Simulation summary

Compound  Space group  Case  Method  Remark  Surface energy [J/m2]
(11-20) Hf4C2AsS surface  P-6m2  6.7 Å film  r2SCAN meta-GGA  -  2.35
(100) TiVAl2 surface  I4/mmm  11.6 Å film  r2SCAN meta-GGA  -  1.92
(100) MgHfBi surface  P4/nmm  10.8 Å film  vdW-DF3-opt1  doubtful: it includes the strain energy of another functional's geometry  1.21
Bi2InS4Cl  C2/m  (010) surface, 7.8 Å film  r2SCAN meta-GGA  -  0.32
Zn2SnSiN4  Pmn21  (010) surface, 11.2 Å film  DFT (PBEsol)  -  1.15
(010) TaNbMnB4 surface  Imm2  8.0 Å film  HSE06 hybrid DFT  doubtful: it includes the strain energy of another functional's geometry  3.71
(11-20) LaTaSi3 surface  P6_3/mmc  6.2 Å film  r²SCAN+SOC  doubtful: it includes the strain energy of another functional's geometry  1.65
(11-20) BaLaAu4 surface  P6/mmm  4.8 Å film  MACE-MPA-0 (machine-learned potential)  -  0.64
(110) VSnO4 surface  I4_1md  6.9 Å film  DFT (PBEsol)  doubtful  0.77
(11-20) Co4Cu3 surface  R-3m  3.7 Å film  PET-OMat-S (machine-learned potential)  -  2.16
(11-20) Sr2NiCu surface  R3m  8.3 Å film  HSE06 hybrid DFT  doubtful: it includes the strain energy of another functional's geometry  0.64
(110) Ti5Co3Al2 surface  P4/mmm  4.0 Å film  BEEF-vdW  doubtful: it includes the strain energy of another functional's geometry  1.80
Pt5Al  P-62m  (10-10) surface, 12.4 Å film  HSE06 hybrid DFT  doubtful: it includes the strain energy of another functional's geometry  1.94
Cs2OsCl6  Fm-3m  (111) surface, 11.7 Å film  PBEsol+SOC  doubtful: it includes the strain energy of another functional's geometry  0.08
(311) L12 NbRu3 surface  -  3.5 Å film  PET-MAD-S 1.6 (machine-learned potential)  -  3.02
(110) ordered Cd0.5Zn0.5S surface  Pmn2_1  6.8 Å film  DFT (PBEsol)  -  0.39
CsRb4F5  C2/m  (100) surface, 5.8 Å film  r2SCAN meta-GGA  -  0.52
(11-20) ordered Cd0.25Zn0.75S surface  R3m  5.8 Å film  HSE06 hybrid DFT  -  0.42
Pt3In  P63/mmc  (0001) surface, 6.9 Å film  HSE06 hybrid DFT  doubtful: it includes the strain energy of another functional's geometry  1.42
(110) post-perovskite MgSiO3 surface  -  7.7 Å film  PBEsol+D3(BJ)  doubtful: it includes the strain energy of another functional's geometry  2.69
(11-20) Ca2MgO3 surface  P-3m1  4.9 Å film  rev-vdW-DF2  doubtful: it includes the strain energy of another functional's geometry  1.84
(100) NbV6Mo2 surface  C2/m  9.1 Å film  rev-vdW-DF2  doubtful: it includes the strain energy of another functional's geometry  3.00
(100) TiNi2Cu surface  Pmmn  8.3 Å film  HSE06 hybrid DFT  doubtful: it includes the strain energy of another functional's geometry  2.01
(110) Zr5TaZn4 surface  P4/mmm  7.1 Å film  HISS  doubtful: it includes the strain energy of another functional's geometry  2.03
(11-20) SrZrPI surface  R3m  4.0 Å film  rMS-RPBEl  doubtful: it includes the strain energy of another functional's geometry  0.54
CoCuSn4  R-3m  (11-20) surface, 4.4 Å film  HSE06 hybrid DFT  doubtful: it includes the strain energy of another functional's geometry  0.76
(101) Mn2Co4Ga2C surface  I4/mmm  4.2 Å film  DFT (PBEsol)  -  2.22
(10-10) Ti6CoSe2 surface  P-62m  11.9 Å film  SevenNet-l3i5 (machine-learned potential)  -  0.80
(11-20) CuInO3 surface  R3m  6.8 Å film  HSE06 hybrid DFT  doubtful: it includes the strain energy of another functional's geometry  0.87
(001) Ag4TeO5 surface  I4/m  7.8 Å film  PET-OMAD-S (machine-learned potential)  -  0.52
(100) Ti3Zr2C2N3 surface  C2/m  4.5 Å film  DFT (PBEsol)  -  4.06
(010) Sr3Pd2Sn3 surface  C2/m  9.3 Å film  HSE12s  doubtful: it includes the strain energy of another functional's geometry  0.94